First-principles data

[DFT-r2SCAN] Σ3 (110) twist grain boundary in fcc Ir (remark: not checked against measurements; the cut leaves faces that lie above the crystal's plain ones): work of separation = 5.38 J/m²